- AgPtH2Cl8 (space group C2/m): r2SCAN+rVV10 nearest neighbours (H–Cl) 1.32 Å, nearest neighbours (Pt–Cl) 2.33 Å, nearest neighbours (Ag–Cl) 2.48 Å
- Ba2SnTeS5 (space group Cmc2_1, orthorhombic): r2SCAN+rVV10 nearest neighbours (Te–S) 2.41 Å, nearest neighbours (Sn–S) 2.44 Å, nearest neighbours (Ba–S) 3.18 Å